Mg1 O6 V2 in No. 12
functional: DFT-PBEsol
average distance from the Mg site to its 6 nearest neighbors: 2.128 Å

Ge2 Mg2 S3 Te1 in No. 8
functional: DFT-PBEsol
average distance from the Mg site to its 6 nearest neighbors: 2.742 Å